{"formula": "SiC", "sg": "P63mc", "case": "Cl on C's site at the Si core of the basal 90° Shockley partial, 4H polytype, Burgers vector 1/3⟨1-100⟩, line along ⟨11-20⟩, glide plane (0001), core structure: glide set, with the single-period reconstruction, one defect per 12.3 Å of line", "xc": "r2SCAN", "shortest interatomic distance from Cl in the bulk crystal (charge state +3) [Å]": 2.28, "Löwdin partial charge of Cl in the bulk for the +3 charge state [e]": 0.12}
{"formula": "W", "sg": "Im-3m", "case": "interstitial Cl at the ⟨100⟩ edge dislocation, Burgers vector ⟨100⟩, line along ⟨011⟩, glide plane (011), one defect per 8.9 Å of line", "xc": "PBEsol", "shortest bond length of Cl at the dislocation core [Å]": 2.43, "Löwdin atomic charge of Cl at the dislocation core [e]": 0.19, "distance of the lowest-energy site from the dislocation core centre [Å]": 1.2, "excess Voronoi cell volume at its preferred segregation site in the solute-free core [%]": 10.9}